First-principles data

| Crystal | Space group | Case | experimental value | Functional | Remark | Enthalpy of formation [eV per atom] |
|---|---|---|---|---|---|---|
| PtSe6TiV | P3m1 | - | - | LDA | doubtful: it includes the strain energy of another functional's geometry | -0.69 |
| AgAlCu2Te4 | I-42m | - | - | vdW-DF-cx | doubtful: it includes the strain energy of another functional's geometry | -0.10 |
| Si5Se6 | C2/m | - | - | r²SCAN-L | doubtful: it includes the strain energy of another functional's geometry | 0.04 |
| MoSnV2 | Ama2 | - | - | SevenNet-0 (machine-learned potential) | - | -0.08 |
| Au2CdSiTe4 | I-42m | - | - | LDA | doubtful: it includes the strain energy of another functional's geometry | -0.07 |
| MgMn3SeTe3 | Amm2 | - | - | r²SCAN | not the ground state | -0.75 |
| CuGaY | C2/m | - | - | AM05 | doubtful: it includes the strain energy of another functional's geometry | -0.53 |
| PdAgCuSe4 | Imma | - | - | WC | doubtful: it includes the strain energy of another functional's geometry | -0.06 |
| CdLa3O | Pm-3m | - | - | r²SCAN | - | -1.45 |
| AsGa3In2Sb4 | R3m | - | - | HSE | doubtful: it includes the strain energy of another functional's geometry | -0.25 |
| CoFe | C2/m | - | - | RPA@PBEsol | doubtful: it includes the strain energy of another functional's geometry | 0.23 |
| Ba2FeH6 | Fm-3m | - | - | optPBE-vdW | doubtful: it includes the strain energy of another functional's geometry | -0.51 |
| CuIn2NaSe4 | Ama2 | - | - | SCAN | doubtful: it includes the strain energy of another functional's geometry | -0.65 |
| 1T-CCl2Gd2 | - | - | - | r²SCAN+D3(BJ) | - | -1.77 |
| IrSi | Pmmn | - | IrSi (Pnma): formation enthalpy = -134 kJ/mol (298 K) | vdW-DF-cx | doubtful: it includes the strain energy of another functional's geometry | -0.57 |
| Hf5Ta | P-62m | - | - | r²SCAN+rVV10 | - | 0.09 |
| MgNbPt2 | P4/mmm | - | - | SCAN+rVV10 | - | -0.97 |
| FeMn3Ti4 | I4/mmm | I4/mmm order with 42% unlike pairs | - | mBEEF | doubtful: it includes the strain energy of another functional's geometry | -0.16 |
| Ge4Nb3TiY2 | C222 | - | - | r²SCAN | - | -0.72 |
| ZrWGe | I4/mmm | - | - | GGA-PBEsol | - | -0.53 |
| AgCoCu6 | P2/m | - | - | GGA-PBEsol | - | 0.14 |
| Ge2Pb7Sn3 | P3m1 | - | - | PET-OMat-S (machine-learned potential) | - | 0.22 |
| Cd2S3Sn4Te3 | P3m1 | - | - | r²SCAN | - | -0.36 |
| GaIn3P2Sb2 | Amm2 | - | - | PET-OMAD-S (machine-learned potential) | - | -0.11 |
| Mg3STe3Zn | R3m | - | - | PET-OMat-S (machine-learned potential) | - | -0.87 |
| Co3Mo2Ru7 | Pm | - | - | HSE | doubtful: it includes the strain energy of another functional's geometry | 0.11 |
| ZnRhSi2 | P4/nmm | - | - | PET-OMAD-S (machine-learned potential) | - | -0.34 |
| As2In5P3 | C2 | - | - | HSE | - | -0.34 |
| GaScIn2N4 | I-4m2 | - | - | PET-OMAD-S (machine-learned potential) | - | -0.42 |
| Co2Pt5Ni5 | C2/m | - | - | SevenNet-0 (machine-learned potential) | - | -0.07 |
| LaMnNP | P4/nmm | - | - | r²SCAN | doubtful | -1.24 |
| LaMoO6Sb | P312 | - | - | HSE | doubtful: it includes the strain energy of another functional's geometry | -2.20 |